r²SCAN gives monoclinic gadolinium orthosilicate a site magnetic moment (max.) of 6.87 μB, a saturation magnetization of 0.00 T and an E(lowest non-FM order) − E(FM) of -2 meV per magnetic atom.